DFT results

According to TASK, Lu substituting for Hf in HfV2O7 [Pa-3] (1 in 4) has a total magnetic moment per cell of 1 Bohr magnetons and a maximum spin magnetic moment on a single atom of 0.065 Bohr magnetons.